Computed values

Compound & Space group & Functional & Mean Bader basin volume (Sr) [Å³] & Mean Bader basin volume (Cu) [Å³] & Mean Bader basin volume (F) [Å³] \\
\hline
SrCu2F6 & C2/m & r2SCAN+U & 17.7 & 9.0 & 15.3 \\